First-principles data

We ran r2SCAN+rVV10 on the etch step (*O)3Si(OCH3) + HF(g) + H2O(g) → (*O)3SiF + CH3OH(g) + H2O(g) (HF replacing OCH3, with H2O as the proton's relay) on α-cristobalite SiO2(101) with 4.9 OCH3 per nm² (1.63 nm² cell) and found that its Δμ_⊥ per cell (outward positive, post-step minus pre-step surface, any gas product gone) is -0.07 e Å.
We ran r2SCAN+rVV10 on the etch step (*Ge)SiHCl2 + H2O(g) → *GeH + SiHCl2(OH)(g) (H2O breaking the last Si-Ge back bond) on H-terminated Ge(111) (one H per surface Ge atom) (1.25 nm² surface cell) and found that its change Δp in the outward component of the cell's electric dipole moment from the starting surface to the activated complex is 0.29 e Å, its Hirshfeld atomic charge q(Ge) of the reacting atom at the TS is -0.08 e, its Hirshfeld atomic charge q(Si) of the reacting atom at the TS is 0.37 e, its Hirshfeld atomic charge q(O) of the reacting atom at the TS is -0.13 e, its Hirshfeld atomic charge q(H) of the reacting atom at the TS is 0.10 e and its Δμ_⊥ per cell (outward positive, post-step minus pre-step surface, any gas product gone) is 0.15 e Å.
We ran r2SCAN+rVV10 on the etch step (*GeH)(*Si)2SiH + H2O2(g) → (*GeH)(*Si)SiH(OH) + *Si(OH) (H2O2 breaking the Si-Si back bond) on Si0.5Ge0.5(100)(2×1) with two H per dimer (one on each atom) (central Si, starting bonds to H/Si/Si/Ge = 1.49/2.35/2.36/2.46 Å, dissociation of the 2.36 Å bond, 1.22 nm² per cell) (remark: one random arrangement of the alloy) and found that its Δμ_⊥ per cell (outward positive, post-step minus pre-step surface, any gas product gone) is 0.19 e Å.
We ran r2SCAN+rVV10 on the reaction Si-H* + Ti(NMe2)4 → Si-NMe2* + TiH(NMe2)3 (ligand's swap with surface hydrogen) on Si(100)-(2×1):H (one H per dimer atom) (1.18 nm² supercell) and found that its outward dipole of the supercell after the reaction and removal of any gaseous by-product, minus that of the pre-reaction surface is 0.19 e Å.